First-principles data

CsBi2F7 (space group Cmm2)
functional: a fit to the RPA's screening (on r²SCAN's bands)
inverse range of the screening: 1.26 Å⁻¹

NaCaZn2Ge2 (space group P-3m1)
functional: DFT (r2SCAN)
volume: 20.4 Å³ per atom

perovskite CrTlO$_{3}$
functional: r²SCAN+U, averaged at 300 K
mean hole mass: 3.09 mₑ

cubic PtPdSr$_{6}$ (space group Fm$\bar{3}$m, no. 225), wavelength: 633, thickness: 10
functional: PBE, for the best-conducting or the mean polarisation
energy of the lowest plasmon for the best-conducting or the mean polarisation: 4.68 eV

Na6HSe2F (space group Fm-3m)
functional: r²SCAN+rVV10
volume: 17.8 Å³ per atom

LiLaI2 (space group R-3m)
functional: r²SCAN+rVV10
net magnetic moment: 0.00 μB per atom

orthorhombic vanadium(V) oxide (space group Imm2, no. 44)
functional: DFT (r2SCAN)
density: 3.37 g/cm³
energy above competing phases: 9 meV/atom
cohesive energy: 5.83 eV/atom
experiment: V2O5 (Pmmn): density 3.35 g/cm³ (298 K), cohesive energy 5.56 eV per atom

hexagonal BiBaNa (space group P$\bar{6}$2m, no. 189)
functional: hybrid DFT (HSE06)
calculated band gap: 0.90 eV

anatase titania (space group I4$_{1}$/amd, no. 141)
functional: an independent-particle absorption spectrum (r²SCAN, shifted to G0W0's gap)
calculated height of the onset of absorption above the band gap: 0.34 eV

orthorhombic CuDyPbS$_{3}$ (space group Pnma, no. 62)
functional: DFT (r2SCAN)
volume: 21.7 Å³ per atom

rhombohedral Pb$_{2}$ScLu$_{3}$Te$_{2}$ (space group R$\bar{3}$m, no. 166)
functional: DFT (r2SCAN)
volume: 28.3 Å³ per atom

cubic rubidium hexafluoronickelate(IV) (space group Fm$\bar{3}$m, no. 225)
functional: G₀W₀@r²SCAN (with r²SCAN's spin-orbit coupling added)
calculated least direct gap by G0W0 with spin-orbit coupling: 5.87 eV
calculated excess of the least direct gap over the band gap by G0W0 with spin-orbit coupling: 0.00 eV

tetragonal MgAc$_{2}$O$_{4}$ (space group I4/mmm, no. 139)
functional: DFT (r2SCAN)
mean electron effective mass: 0.50 electron masses

monoclinic MoPbCa$_{2}$O$_{6}$ (space group P2$_{1}$, no. 4)
functional: DFT (r2SCAN)
calculated band gap: 2.21 eV

β-zinc molybdate
functional: r²SCAN with independent particles and HSE06's gap
electronic permittivity by independent particles: 5.64
Abbe number: 16.9
spread of the onset of absorption between polarisations: 0.28 eV
absorption coefficient at 589 nm: 0.00 per μm

monoclinic MgCu$_{3}$S$_{8}$ (space group C2/m, no. 12)
functional: DFT (r2SCAN)
least plasma energy over polarisations: 3.28 eV
share of sunlight that a flat surface absorbs: 56 %
plasmonic quality −ε1/ε2 at 633 nm: 0.00
reflectance at 633 nm: 11 %
transmittance of daylight through a film 10 nm thick: 86 %
contrast of the reflectance between polarisations at 633 nm: 11 points

monoclinic AlCa$_{2}$SbO$_{6}$ (space group P2$_{1}$/c, no. 14)
functional: DFT (r2SCAN)
net magnetic moment: 0.00 μB per atom

Na2BaTeCl2 (space group P-3m1)
functional: vdW-DF-cx
density: 3.33 g/cm³

AuGa4 (space group Im-3m)
functional: DFT (r2SCAN)
mean absorption of a small sphere in water from 700 to 1350 nm: 1.8 μm² per μm³
mean absorption of a small sphere in water from 400 to 700 nm: 7.4 μm² per μm³

orthorhombic TcTi$_{2}$B$_{2}$ (space group Cmmm, no. 65)
functional: DFT (r2SCAN)
density: 6.43 g/cm³
energy above competing phases: 42 meV/atom
cohesive energy: 6.48 eV/atom
states at Fermi level: 0.49 per eV per atom

Rb2PtS2 (space group Immm)
functional: the Bethe-Salpeter equation (on r²SCAN's bands)
binding energy of the lowest singlet exciton by the Bethe-Salpeter equation: 0.913 eV

orthorhombic ThPN (space group Cmcm, no. 63)
functional: hybrid DFT (HSE06)
formation energy: -1.42 eV per atom

rhombohedral Pt$_{2}$AcRa (space group R$\bar{3}$m, no. 166)
functional: DFT (r2SCAN)
net magnetic moment: 0.00 μB per atom

2H-NbLiS$_{2}$ (space group P6$_{3}$/mmc, no. 194)
functional: r²SCAN+D4
holes' least distance to the next band, among the states near their edge: 0.66 eV
hole mass in the lightest direction: 0.55 mₑ
hole mass in the heaviest direction: 0.63 mₑ
holes' distance to the next band at their edge: 0.99 eV

cubic Sc$_{3}$LiO (space group Pm$\bar{3}$m, no. 221)
functional: DFT (r2SCAN)
volume: 17.6 Å³ per atom

BaIr2Si2 (space group I4/mmm), wavelength: 633, thickness: 10
functional: DFT (r2SCAN)
mean absorption of a small sphere in water from 400 to 700 nm: 17.9 μm² per μm³
mean absorption of a small sphere in water from 700 to 1350 nm: 5.8 μm² per μm³
mean ε2 of the transitions between bands from 800 to 2500 nm: 16.5

trigonal Ti$_{2}$ZrS$_{6}$ (space group P$\bar{3}$1m, no. 162)
functional: hybrid DFT (HSE06)
calculated band gap: 1.06 eV

CdGaI3 (space group R-3)
functional: r²SCAN+rVV10
net magnetic moment: 0.00 μB per atom

orthorhombic LiSbS$_{2}$ (space group Fdd2, no. 43)
functional: DFT (r2SCAN)
net magnetic moment: 0.00 μB per atom

hexagonal In$_{2}$CdPt$_{3}$ (space group P6/mmm, no. 191)
functional: DFT (r2SCAN)
resistivity at 300 K of a square wire 8 nm wide in r2SCAN: 11.0 μΩ cm

InAlS3 (space group P61)
functional: r²SCAN+rVV10
formation energy: -1.01 eV per atom

Li2Ba4Cd3As6 (space group Cmcm)
functional: r²SCAN+rVV10
formation energy: -1.03 eV per atom